DFT results

compound, system, theory, remark, shortest Hf–O bond length [Å], length of the longest hafnium–oxygen bond [Å], d(Hf–Cl_ads) [Å]
clean m-HfO2(-111), "surface Hf atom (bonded to 6 O, and to Cl of the adsorbate; 0.9 Å below the adsorbate-free surface's top heavy atom; one of 3 alike) beside intact adsorbed Si2Cl6, coverage 0.76 per nm²", r²SCAN+rVV10, "at best metastable, as a reacted form is lower", 2.02, 2.26, 2.70